DFT results

Task: estimate the r²SCAN+rVV10 result for an isolated slab of 2 cation layers cleaved from bulk rutile TiO2 (P42/mnm) along the (100) plane (bare) (remark: not checked against measurements; the film left that phase as it relaxed, and what it became depends on the search; these methods wrongly put other TiO2 phases below rutile).
Answer: excess energy over the rutile-type (P42/mnm) bulk crystal 864.2 meV per cation